r²SCAN run on rhombohedral CeNdN2 (space group #166) finished: CIELAB lightness L* = 58, CIE a* = 12, CIELAB yellow-blue coordinate b* = 3, C* = 13
r²SCAN run on hexagonal GaTi4N3 (space group #194) finished: absorption cross section per particle volume (C_abs/V) for a small sphere immersed in water, 400 to 700 nm = 20 μm²/μm³, absorption cross section per particle volume (C_abs/V) for a small sphere immersed in water, 700 to 1350 nm = 3.7 μm²/μm³
r²SCAN run on tetragonal Ta2NbMn3 (space group #123) finished: N_5d(EF) of Ta in states/(eV·Ta atom) = 0.13, N_4d(EF) of Nb in states/(eV·Nb atom) = 0.17, N_3d(EF) of Mn in states/(eV·Mn atom) = 0.23
r²SCAN+rVV10 run on monoclinic LiGaBr3 (space group #11) finished: effective electron mass in the b direction = 1.1 m_e, effective electron mass at 18° to the c direction = 1.6 m_e, effective electron mass at 18° to the a* axis = 2.2 m_e
r²SCAN run on tetragonal TiTa5W4 (space group #123) finished: V/N = 17 Å3/atom
r²SCAN run on tetragonal Ca2Ir4SnGe3 (space group #115) finished: ⟨q_Bader⟩(Ca) = 1.46 e, ⟨q_Bader⟩(Ir) = -1.13 e, ⟨q_Bader⟩(Sn) = 0.73 e, ⟨q_Bader⟩(Ge) = 0.30 e
r²SCAN run on tetragonal Ba2AgGa4Ge3 (space group #115) finished: hyperbolic window width = 0.00 eV, avg. Im ε_inter for λ from 800 to 2500 nm = 35
r²SCAN+rVV10 run on K2Cu2Te5 (space group Cmcm) finished: solar absorptance αs (opaque) = 66 %, daylight transmittance of a 10 nm film = 39 %, hyperbolic window width = 0.00 eV, avg. Im ε_inter for λ from 800 to 2500 nm = 7.9
r²SCAN+U run on BaSrNiWO6 (space group F-43m) finished: shear modulus = 80.7 GPa, elastic modulus = 205 GPa, Poisson ratio (ν) = 0.27, theoretical density = 7.32 g/cm³, incompressibility K = 150 GPa, universal elastic anisotropy index = 0.07
r²SCAN run on tetragonal CrPt6Al (space group #123) finished: zz component of the Cr electric-field-gradient tensor in its principal axis system = -0.63 ×10²¹ V/m², Cr quadrupolar asymmetry parameter ηQ = 0.00, absolute value of the nuclear quadrupole coupling constant of chromium = 2.30 MHz, maximum chromium nuclear quadrupole resonance (NQR) frequency = 1.15 MHz, zz component of the Al electric-field-gradient tensor in its principal axis system = -0.19 ×10²¹ V/m², Al quadrupolar asymmetry parameter ηQ = 0.00
r²SCAN run on tetragonal Zr2Pt2Cu2InAl (space group #115) finished: ε2^inter(0.5 eV) = 2.5, ε2^inter(0.75 eV) = 4.2, ε2^inter(1 eV) = 21, ε2^inter(1.25 eV) = 38, ε2^inter(1.5 eV) = 33, ε2^inter(2 eV) = 15
r²SCAN run on tetragonal BaRhIrB2 (space group #119) finished: formation enthalpy = -0.6 eV/atom